When ZnO (space group P63mc) doped with 2.6×10²¹ cm⁻³ Ta (6.25% of the Zn sublattice) (periodic array of neutral dopants, at the undoped r2SCAN lattice, lowest competing form, site symmetry 3m) is calculated with r²SCAN (remark: not checked against measurements), the energy relative to the favoured configuration with site symmetry 1 is 0.11 eV, the mean nearest-neighbour distance of tantalum is 1.926 Å, the shortest distance from Ta to an atom in its first coordination shell is 1.892 Å, the maximum nearest-neighbour distance of Ta is 2.011 Å and the displacement Δr of Ta relative to the host lattice site is 0.12 Å.
When the B_{N}-v_{N} complex in hexagonal BN (at the measured lattice, charge 0, spin 1/2, about Cs symmetry, nucleus: B with 1 N at 1.49 Å and 1 B at 1.63 Å, 1.63 Å from the atom with the most spin) is calculated with HSE (remark: in a test radical the isotropic part was over 25% off the all-electron value), the principal ¹¹B hyperfine coupling constant of smallest magnitude is 0.44 MHz, the intermediate-magnitude principal value of A(¹¹B) is -2.15 MHz, the largest-magnitude principal value of the ¹¹B hyperfine tensor is 36.2 MHz and the core spin-polarisation contribution to the ¹¹B Fermi contact term is -15.6 MHz.
We ran HSE on the Ti_{Hf}-Zr_{Hf} complex in monoclinic HfO2 (charge +1, spin 1/2, about C1 symmetry, nucleus: O with 1 Zr at 2.03 Å and 2 Hf at 2.07 to 2.15 Å, 2.75 Å from the atom with the most spin) and found that its atomic p spin population ρp (PAW sphere) is 0.032 electrons.
When the W-O pair (W on Ru's site and interstitial O) in Ru in P63/mmc (96-site supercell, 2.81 Å apart, sharing 3 host neighbours, O beside 4 Ru) is calculated with r²SCAN, the change in relaxation volume upon pair formation is -0.2 Å^3, the greatest distance moved by a host atom is 0.37 Å, the q_Bader(W) is 0.87 e, the closest W-Ru contact is 2.63 Å, the offset Δr(W) from the lattice site is 0.05 Å and the q_Bader(O) is -0.96 e.